At the r2SCAN level, rhombohedral Cu2(SO4)3 (space group R-3, no. 148) shows a mh* (ab plane) of 8.1 m₀ and a hole eff. mass (c direction) of 5.5 m₀.
According to r2SCAN, rhombohedral YAg(SO4)2 (space group R-3, no. 148) has a 4d orbital population per Ag atom (occupied states) of 10, an occupied Ag 4d band center relative to the valence band maximum of -0.54 eV, a 4d orbital population per Y atom (occupied states) of 1.1, an occupied Y 4d band center relative to the valence band maximum of -4.44 eV, a 3p orbital population per S atom (occupied states) of 1.2 and an occupied S 3p band center relative to the valence band maximum of -6.41 eV.
At the r2SCAN+rVV10 level, Rb3Ho3ThTe8 (space group R-3m) shows a mh* (ab plane) of 0.45 m₀ and a hole eff. mass (c direction) of 6.8 m₀.
According to r2SCAN, triclinic CsSbO(OH)4 (space group P-1, no. 2) has an effective mass of electrons of 0.50 m₀.
At the r2SCAN level, tetragonal TaGa3 (space group I4/mmm, no. 139) shows an imaginary dielectric function ε2 (interband only) at 3 eV of 35 and an imaginary dielectric function ε2 (interband only) at 5 eV of 18.
At the r2SCAN level, tetragonal TiCuAs2 (space group P4/nmm, no. 129) shows an orbital-resolved DOS at EF for Ti 3d (eV⁻¹ per Ti atom) of 1.34, an orbital-resolved DOS at EF for Cu 3d (eV⁻¹ per Cu atom) of 0.076, an orbital-resolved DOS at EF for As 4s (eV⁻¹ per As atom) of 0.030 and an orbital-resolved DOS at EF for As 4p (eV⁻¹ per As atom) of 0.14.
According to r2SCAN, NaY2OsO6 (space group P21/c) has an effective mass of holes in the b direction of 2.6 m₀, a hole effective mass mh* at 7° from the (100) normal of 8.6 m₀ and a hole effective mass at 7° from the c axis of 13 m₀.
At the r2SCAN+rVV10 shifted to the HSE06 gap level, monoclinic NpSnCl5 (space group P2_1/m, no. 11) shows a principal refractive index at 589 nm (41° from a) of 2.00, a RI at 589 nm (40° from the c axis) of 2.08 and a refractive index n along [010] at λ = 589 nm of 2.11.